[r²SCAN] (11-22) CaCu5-type Fe5Th surface: work function Φ = 3.66 eV
[r²SCAN] Ba7Sr8NbO16 [R-3m]: largest local moment = 1.45 μ_B, magnetization = 0.00 T, min(E_non-FM) − EFM = -35 meV per magnetic atom
[r²SCAN+rVV10] ZnEu2Ca [P4/mmm]: crystallographic density Dx = 5.08 g/cm3, E_hull (compound itself excluded from the hull) = 3 meV/atom, cohesive energy (E_coh) = 2.32 eV per atom, DOS at the Fermi level = 1.05 per eV per atom
[r²SCAN+rVV10] Bi2GaLa [P6/mmm]: total magnetic moment per atom = 0.00 μB/atom
[r²SCAN+rVV10] (110) SnAg4Se5 surface [P21/c] (remark: perhaps lowered by a distortion): surface energy σ = 0.34 J m-2
[r²SCAN+U, quasi-harmonic to first order] Mn2SiO4 [Pnma]: average linear thermal expansion coefficient at 300 K (r2SCAN+U) = 8.6 ppm/°C, r²SCAN+U average coefficient of linear thermal expansion between 300 and 1000 K = 10.0 ppm/°C, mode-averaged Gruneisen parameter ⟨γ⟩ at T = 300 K calculated with r²SCAN+U = 1.24, isochoric thermal pressure coefficient γV at 300 K from r2SCAN with a Hubbard U correction = 3.20 MPa/K [observed: Grüneisen parameter = 1.06 (300 K)]
[r²SCAN] Pd2Co [Immm]: cell volume per atom = 13.9 Å3/atom
[G0W0 from r²SCAN (with r²SCAN's spin-orbit coupling added)] Rb2Hg3Se4 [Ibam]: calculated minimum direct band gap (G0W0+SOC) = 2.56 eV, calculated difference between the direct and fundamental band gaps (G0W0+SOC) = 0.07 eV
[r²SCAN] BaGe5 [Imma]: crystallographic density Dx = 5.81 g/cm3, E_hull (compound itself excluded from the hull) = 126 meV/atom, cohesive energy (E_coh) = 3.76 eV per atom, DOS at the Fermi level = 0.23 per eV per atom
[r²SCAN+rVV10] AlGeSb [P-3m1]: bulk modulus K = 57 GPa
[r²SCAN] (110) Mo2NbO6 surface [P42/mnm]: surface energy σ = 1.07 J m-2
[RPBE] L12 Cu3Au [Pm-3m], (221) surface: work function Φ = 4.49 eV